Q: What does PBE0-D3(BJ)/SMD//B3LYP-D4 give for the aq. reaction producing H2O + SiF(OH)(GeH3)(OGeH3) from H2O2 + SiF(OH)(GeH3)2 (undissociated molecules at 1 mol/L in pure water, no explicit solvent) (remark: checked against only a few measurements)?
A: The reaction free energy at 25 °C is -453.7 kJ mol⁻¹.

Task: estimate the ωB97M-V//r²SCAN+rVV10 result for the reaction Zr* + 4 F* + HNMe2(g) → Zr vacancy + ZrF3(NMe2)(g) + HF(g) at a top Zr atom (originally bonded to 6 F) on ZrF4 in the amorphous phase (1.39 nm² cell) (remark: r2SCAN+rVV10 missed its lab check on which materials etch; one site of one small amorphous model).
Answer: net reaction energy per atom removed 4.12 eV

Q: What does HISS give for P on N's site next to a vacancy of N in wurtzite GaN (space group P63mc) (net spin 1 μB at charge +2 and 0 μB at charge +1) (remark: one charge is never the lowest (negative U); this method missed its lab check)?
A: The E(+2/+1) - E_VBM is 0.84 eV and the E_CBM - E(+2/+1) is 3.22 eV.

Q: What does PBEsol ΔSCF on r²SCAN+rVV10 geometries give for a C atom (bonded to 3 H and N; C-N 1.45 Å; one of 2 alike) of intact adsorbed Ta(NMe2)5 on uncovered (111) face of CoSi2 with a terminal silicon–cobalt–silicon trilayer (coverage 0.91 per nm²) (remark: not checked against measurements; at best metastable, as a reacted form is lower; the hole is probably overscreened in this small cell; a charge-transfer final state, so the main line may lie higher)?
A: The C 1s BE shift (adsorbate-free surface WF added, ref. C bonded to 3 H and N in PDMAT gas) is 1.33 eV.

Task: estimate the r²SCAN+rVV10 result for EtOH adsorbed on fluorinated α-Al2O3(1-102), with 8.2 terminal F and 8.2 bridging F per nm² (coverage 0.82 per nm², intact) (remark: the surface is metastable, as it has a lower form; a bond of the surface opens).
Answer: shortest adsorbate–surface O–Al distance 1.83 Å, closest H···F hydrogen-bonding contact, adsorbate O-H as donor 1.59 Å, largest adsorption-induced change in C-O bond length 0.063 Å, largest adsorption-induced change in O-H bond length 0.030 Å and largest adsorption-induced change in C-H bond length -0.011 Å

Task: estimate the HSE06-D3(BJ)//r²SCAN+rVV10 result for the etch step *GaCl + Cl2(g) → *GaCl-Cl + Cl (on 1 P), where Cl is shared with Ga (Cl2 splitting its Cl-Cl bond; once the site has reacted with 1 Cl2) on clean (110) facet of GaP (1.25 nm² cell) (remark: its k-points omit Γ, so the gap may be too wide).
Answer: computed E_gap (thin slab, incl. surface states, before reaction) 2.27 eV, E_HOMO − E_vac of the slab before reaction -6.45 eV, pre-reaction lowest unoccupied energy level of the slab with respect to vacuum -4.17 eV and computed gap between the highest occupied and lowest unoccupied levels of the thin slab with adsorbed products, including surface states 2.24 eV

Task: estimate the hybrid DFT (HSE06) result for an antimony-on-cadmium substitution in zincblende CdTe (net spin 0 μB at charge +1 and 1 μB at charge 0) (remark: one vibration describes it poorly; from an extrapolated curve; such values missed their lab check).
Answer: Huang–Rhys S of the final charge state 0 after a vertical transition at the geometry of charge state +1 110

Q: What does PBEsol (partly with r²SCAN force constants) + T-matrix give for a bromine-on-carbon substitution in 4H-SiC (space group P63mc, #186) (4H polytype, hexagonal (h) C site, charge +3) (remark: not checked against measurements; the defect's scattering is probably a little low; a charged defect's resonance can depend on the cell's size; from a small supercell, whose images affect the defect strongly)?
A: The lowest phonon scattering resonance frequency (sharp or broad) from phase-shift analysis is 4.7 THz.

Q: What does r²SCAN-D4//ωB97X-D3(BJ) give for the gas-phase reaction Si(OCH3)3(CH2CH2CH3) + Si(OH)(OSiH3)3 → Si(OH)(OCH3)2(CH2CH2CH3) + Si(OCH3)(OSiH3)3 (second reactant: a molecular model of a lone silanol; surface modeled: silica) (remark: not checked against measurements)?
A: The ΔH of reaction at 298 K is -5.6 kJ mol⁻¹.

Task: estimate the r²SCAN+rVV10 result for the band of the bend of GeH bonded to three Ge (2 modes per cell) at the reacting site after the step Si2H6(g) → Si2H5* + H* (at neighbouring atoms of two dimers in one row (bare Ge and bare Ge)) on clean Ge(001)-2×1 (2.6 nm² cell) (remark: not checked against measurements; the product may have lower forms).
Answer: surface-normal component of the infrared intensity per cell 0.2 km/mol

Task: estimate the optB88-vdW//rev-vdW-DF2 result for N-precovered Ir(111) (5.8 N per nm²) with adsorbed Ir(CH2CHCH2) (1.03 nm² cell) (remark: the same calculation in rev-vdW-DF2 missed its lab check on clean surfaces).
Answer: formation energy (reference species: Ir(s), CH4(g), H2(g)) 3.15 eV and adsorption energy relative to that on the clean surface (positive = destabilized) 0.35 eV

Task: estimate the harmonic transition-state theory on RPBE//rev-vdW-DF2 result for the elementary step RhCl(CO)* + * → RhCl* + CO* on Rh(100).
Answer: decadic logarithm of the forward rate coefficient in s⁻¹ at 200 °C 8.5, decadic logarithm of the forward rate coefficient in s⁻¹ at 300 °C 9.3, decadic logarithm of the forward rate coefficient in s⁻¹ at 400 °C 9.8 and log10 kb (s⁻¹ per site, unit coverages) at 300 °C 8.2

Task: estimate the HISS result for O vacancy with added H near the amorphous HfO2/amorphous In2O3 interface (2.0 Å into the amorphous HfO2 from interface 1) (remark: one site in one model; includes a wider rearrangement of the stack; a lower structure may be missing; the passivant doesn't stay bonded at the defect; not checked against measurements).
Answer: binding energy Eb referenced to an isolated H atom, positive for a bound state, for the Fermi level at the middle of the amorphous In2O3 band gap 4.52 eV and binding energy of H relative to a free H atom (positive if bound), Fermi level at the CBM of amorphous In2O3 3.04 eV

Q: What does binary-encounter-Bethe (BEB) theory on G0W0 levels//ωB97X-D3(BJ) give for gaseous Ir(OH)2 (name: dihydroxoiridium) (remark: not checked against measurements; a ground state's spin is unsure; spin-contaminated)?
A: The total cross section for ionization by electron impact at 70 eV is 11.0 Å², the total cross section for ionization by electron impact at 100 eV is 10.9 Å², the total cross section for ionization by electron impact at 200 eV is 8.95 Å², the total cross section for ionization by electron impact at 500 eV is 5.45 Å² and the total cross section for ionization by electron impact at 1000 eV is 3.35 Å².

Q: What does PBE0-D3(BJ)/SMD//B3LYP-D4 give for the aqueous cleavage of the Ge-O bond of Ge(SiH3)3-OH (a cluster model of SiGe) by acid hydrolysis with H3O⁺ (3 further explicit waters, etchant at 1 mol/L, associative path) (remark: this method missed its lab check)?
A: The overall free-energy barrier ΔG‡ (25 °C, largest climb from the reactants or any earlier minimum) is 35.8 kJ mol⁻¹ and the per-bond log10 TST rate (rate in s⁻¹) for 1 M etchant at T = 25 °C is 6.5.

Q: What does RPBE give for a tungsten vacancy paired with hydrogen in an interstitial position in 2H-WS2 (2H polytype, at the measured lattice, charge 0, Cs symmetry)?
A: The H–S bond length at the defect is 1.361 Å.

Q: What does harmonic transition-state theory on rev-vdW-DF2 give for the reaction Al(C2H5)3* → Al(C2H5)2* + C2H5* on Al-terminated θ-CuAl2(001) precovered with 3.3 (Cp) per nm² (1.83 nm² cell) (remark: this method missed its lab check on clean surfaces' barriers; the surface itself rearranges; the layer rearranges into a higher form than its reference, and a lower one may exist; the search may have missed a lower arrangement of the layer; the barrier may be far too high, as the top wasn't joined to the reactant; getting through the layer probably has a higher barrier; no saddle, as the path falls straight to the products; may be too fast, as any rise to the separated fragments isn't counted)?
A: The decadic logarithm of the forward rate coefficient in s⁻¹ at 200 °C is -6.7, the decadic logarithm of the forward rate coefficient in s⁻¹ at 300 °C is -3.7, the decadic logarithm of the forward rate coefficient in s⁻¹ at 400 °C is -1.5 and the log10 of the reactive sticking coefficient at 300 °C, neglecting site blocking by the layer is -13.6.

Q: What does B3LYP-D4/C-PCM give for the intermediate in the aqueous cleavage of the Si-C bond of Si(CH3)(OH)2-CH3 (a cluster model of a low-k organosilicate) by F⁻ (3 further explicit waters, etchant at 1 mol/L, associative path; at this point: adduct)?
A: The Si–C_LG distance (LG: leaving group) is 1.885 Å, the new Si–F bond length is 1.807 Å and the angle θ between the newly formed bond and the bond to the leaving group (LG) is 93 deg.

Task: estimate the detailed balance with unit sticking on r²SCAN+rVV10//rev-vdW-DF2 result for MoBr3 on the Si-terminated (110) surface of Mo5Si3 (remark: the same calculation in rev-vdW-DF2 missed its lab check on binding energies).
Answer: desorption rate constant at 200 °C, log10(k/s⁻¹) -34.9, desorption rate constant at 300 °C, log10(k/s⁻¹) -25.5 and desorption rate constant at 400 °C, log10(k/s⁻¹) -19.0

Q: What does r²SCAN on r²SCAN+rVV10 geometries give for a surface O atom (bonded to 3 Cu, and to Hf of the adsorbate; 0.1 Å above the adsorbate-free surface's top heavy atom) beside reacted Hf(MeCp)2Me(OMe) (split into C13H17HfO (on O) and CH3 (on Cu)) on pristine Cu2O (111) facet (coverage 0.81 per nm²) (remark: another termination may be more stable; the surface is metastable, as it has a lower form; includes a rearrangement of the slab; other products may be lower)?
A: The Bader effective charge of oxygen in the ground state is -1.19 e and the Bader charge on O in the core-hole state, including the charge of the hole is -0.78 e.

Task: estimate the r²SCAN ΔSCF on r²SCAN+rVV10 geometries result for an F atom (in CF2; bonded to C; one of 2 alike) of reacted CF2 (inserted into a surface Si-O bond) on amorphous SiO2 bearing 4.1 fluorine atoms per square nanometer (coverage 0.69 per nm²) (remark: its lab check passed, but had no case like this; one small patch, and a learned potential made the glass; the surface is metastable, as it has a lower form; other products may be lower).
Answer: F 1s binding energy (referenced to the vacuum level of the adsorbate-free surface, calibrated to one measured line) 692.86 eV

Q: What does RPBE//r²SCAN+rVV10 give for the reaction 1/2 O2(g) → O(surface) on bare ZrN(100) following oxygen adsorption, 1.2 × 10¹⁴ cm⁻² O added (0.84 nm² cell) (remark: not checked against measurements; a rebuilt layer, which a real surface needn't reach)?
A: The mean energy change of the reaction on going from zero to this coverage is -3.22 eV.

Q: What does TASK give for N on O's site near the interface of amorphous Al2O3 on amorphous InGaZnO4 (0.4 Å into the amorphous Al2O3 from interface 2, at a site bonded to 2 Al + 2 In) (remark: one site in one model; the glass itself may hold the carrier; includes a wider rearrangement of the stack; the same calculation in HSE06 missed its lab check)?
A: The trap energy ET − EV for the +2/-1 transition, with respect to the a-InGaZnO4 valence band is 0.88 eV.

Q: What does rev-vdW-DF2 give for Ta(CH3)3Cl2 on Al-terminated Al3Ta(110) with 3.6 preadsorbed CH3CH(CH2)CH3 per nm² (1.4 nm² cell)?
A: The d(Ta–C) in the adsorbate is 2.15 Å and the d_max(Ta-Cl) within the adsorbate is 2.33 Å.